compound	space group	functional	energy of formation [eV/atom]
LiZrCuAu3	R3m	MACE-MPA-0 (machine-learned potential)	-0.23